Simulation summary

When CaCd₃Zn₂N₂As₂ (Pm) is calculated with WC (remark: doubtful: it includes the strain energy of another functional's geometry), the ΔH_mix relative to Ca₂ZnNAs (P21/m) and Cd₂ZnNAs (P21/m) is -24.27 meV per atom.